Crystal	Symmetry	Method	Theoretical band gap [eV]
rhombohedral GaNaSe2	R-3m, rhombohedral	r2SCAN meta-GGA	0.93